{"formula": "SiCl", "sg": "P-3m1", "xc": "r2SCAN+rVV10", "formation energy from the elements [eV atom⁻¹]": -0.82}
{"formula": "orthorhombic HgPt(CN)2", "sg": "Amm2, orthorhombic", "xc": "r2SCAN+rVV10", "formation energy from the elements [eV atom⁻¹]": 0.29}
{"formula": "rhombohedral CeMgPN", "sg": "R-3m, rhombohedral", "xc": "r²SCAN", "formation energy from the elements [eV atom⁻¹]": -1.32}
{"formula": "monoclinic SrMgVN3", "sg": "P2_1/c, monoclinic", "xc": "r²SCAN", "formation energy from the elements [eV atom⁻¹]": -1.23}
{"formula": "hexagonal ScHCl2", "sg": "P6_3/mmc, hexagonal", "xc": "r2SCAN+rVV10", "formation energy from the elements [eV atom⁻¹]": -1.90}
{"formula": "tetragonal NdAlSi", "sg": "I4_1md, tetragonal", "xc": "GGA-PBE", "formation energy from the elements [eV atom⁻¹]": -0.67}
{"formula": "hexagonal CaAuBi", "sg": "P6_3mc, hexagonal", "xc": "r²SCAN", "formation energy from the elements [eV atom⁻¹]": -0.77}
{"formula": "rhombohedral BaSrPI", "sg": "R-3m, rhombohedral", "xc": "r²SCAN", "formation energy from the elements [eV atom⁻¹]": -1.69}